Calculated properties

Formula, Symmetry, System, Method, Result
AgMo₃, No. 10, -, MGGAC, theoretical band gap Eg 0.0 eV
gallium antimonate, No. 216, -, PET-OMAD-S (machine-learned potential), frequency of the lowest Γ-point optical mode (negative values denote imaginary frequencies) -140.0 cm⁻¹
Hg2Mg4SeTe5, P3m1, -0.8% uniaxial strain along [11-20], r²SCAN, "energy difference ΔE with respect to the unstrained lattice 0.246 meV atom⁻¹; uniaxial stress (+ tensile, − compressive) -0.294 GPa"
In₃Hg₆Nb₂Ta, No. 65, -, GGA-PBEsol, DOS within ~0.4 eV of EF 0.584 states/eV per atom
SnCaNa₂Br₆, No. 146, -, r²SCAN, static k value 11
In₂SeS, No. 8, -1% uniaxial strain along [010], DFT-LDA, theoretical band gap Eg 1.0 eV
Ga2Al3P3As2, R3m, -, GGA-PBEsol, enthalpy of formation -0.5 eV per atom
TiHf₂N₂, No. 166, -, HSE, second-order elastic constant C44 139.2 GPa; Poisson's ratio (Hill) 0.226; polycrystalline longitudinal sound velocity 6.134 km/s; transverse wave speed cT in a polycrystalline solid 3.648 km/s; Debye temperature ΘD from the average sound velocity 512.6 K